DFT results

PBE0-D3(BJ) predicts that gaseous GeMe3(SiH3) has a d_Ge-C (central atom-ligand bond) of 1.956 Å, a d_Ge-Si (central atom-ligand bond) of 2.381 Å, an IAO partial charge of the central Ge atom of 0.75 e and a QTAIM charge on the central Ge of 1.13 e.